Calculated properties

| Compound | Symmetry | System | Method | Result |
|---|---|---|---|---|
| CdCu$_{2}$SeSiTe$_{3}$ | #8 | - | HISS | calculated band gap 1.67 eV |
| CaAgZnSi2 | I-4m2 | - | PET-OMat-S (machine-learned potential) | shear modulus (Hill average) 42.37 GPa; Young's modulus (Hill average) 106.3 GPa; elastic constant C11 130.7 GPa; elastic constant C12 28.05 GPa; elastic constant C13 45.91 GPa; elastic constant C33 154.0 GPa |
| Co$_{4}$Ga$_{3}$Mn | #166 | (0001) biaxial strain, ε = -3.6% | r2SCAN+rVV10 | magnetic moment 0.67 μB/atom |
| Rb$_{3}$SeTaTe$_{3}$ | #160 | - | HSE06 | calculated smallest direct gap 2.182 eV |